Simulation summary

compound & symmetry & theory & Pb²⁺ A-band absorption energy [eV] \\
\hline
Ba$_{3}$Sc$_{4}$O$_{9}$ & R-3, rhombohedral & r2SCAN with spin-orbit coupling, ΔSCF scaled to measurement & 4.53 \\